First-principles data

## amorphous lanthanum titanium strontium oxide (Ti/(La+Ti+Sr) = 0.26, Sr/(La+Ti+Sr) = 0.12)
r²SCAN results
remark: a learned potential made the glass
static k value: 22.7